PET-MAD, by classical dynamics at 300 K run on triclinic NiSnSb2 (P-1), temperature: 1200 finished: linear CTE at 300 K (MD, universal potential) = 11.5 10⁻⁶/K